| formula | system | theory | remark | result |
|---|---|---|---|---|
| Re-segregated Mo(001)/TiN(001) coincidence interface | substituting for Mo 1.8 Å from the interface plane, one solute atom per 0.79 nm², matched at 8:9 surface cells, rotated by 45°, TiN strained by -0.7% and -0.7% | r²SCAN | not checked against measurements; an idealized interface, with no sites tried inside the TiN | segregation energy from a substitutional site in bulk Mo (negative if bound) -0.74 eV |
| Cu at the coincidence interface of Mo(110) with O-terminated α-quartz SiO2(0001) | one solute atom per 1.19 nm², matched at 17:6 surface cells, rotated by 4.7°, SiO2 strained by -0.9% and -4.3% | RPBE | not checked against measurements; an idealized interface, with no sites tried inside the SiO2; the partner has distorted | segregation energy from a substitutional site in bulk Mo (negative if bound) (most stable site) -1.14 eV |
| Cu at the Σ13 (431)[-111] symmetric tilt grain boundary in bcc Mo | substituting for Mo 2.3 Å from the boundary plane, one solute atom per 1.01 nm² | r²SCAN | this method missed its lab check | segregation energy from a substitutional site in bulk Mo (negative if bound) -0.29 eV |
| interfacial Cu in the Mo(110)/Si3N4(0001) coincidence interface (beta polymorph of Si3N4) | one solute atom per 1.05 nm², matched at 15:2 surface cells, rotated by 19.5°, Si3N4 strained by 3.6% and 1.5% | r²SCAN | not checked against measurements; an idealized interface, with no sites tried inside the Si3N4 | segregation energy from a substitutional site in bulk Mo (negative if bound) (most stable site) -1.29 eV |
| Re at the Mo(110)/TaN(0001) coincidence interface with Ta-terminated WC-type TaN | substituting on the most compressed Mo site, one solute atom per 1.05 nm², matched at 15:14 surface cells, rotated by 0.4°, TaN strained by 1.4% and -0.7% | r²SCAN | not checked against measurements; an idealized interface, with no sites tried inside the TaN | segregation energy from a substitutional site in bulk Mo (negative if bound) -0.05 eV |
| S impurity at the coincidence interface of (110)-oriented Mo and (0001)-oriented Ru | most stable interstitial site, one solute atom per 1.05 nm², matched at 15:16 surface cells, rotated by 24.7°, Ru strained by 3% and 0.9% | r²SCAN | not checked against measurements; an idealized interface, with no sites tried inside the Ru | segregation energy from a substitutional site in bulk Mo (negative if bound) -0.57 eV |
| F segregated to the coincidence interface between Mo(110) and Si-terminated 3C-SiC(111) | one solute atom per 0.84 nm², matched at 6:5 surface cells, rotated by 19.5°, SiC strained by 2.3% and 0.2% | r²SCAN | not checked against measurements; an idealized interface, with no sites tried inside the SiC | segregation energy from a substitutional site in bulk Mo (negative if bound) (most stable site) -2.75 eV |
| fluorine segregated at the Mo(110)∥N-terminated wz-AlN(000-1) coincidence interface | most stable interstitial site, one solute atom per 0.84 nm², matched at 6:5 surface cells, rotated by 19.5°, AlN strained by 1.4% and -0.6% | r²SCAN | not checked against measurements; an idealized interface, with no sites tried inside the AlN | segregation energy from a substitutional site in bulk Mo (negative if bound) -2.50 eV |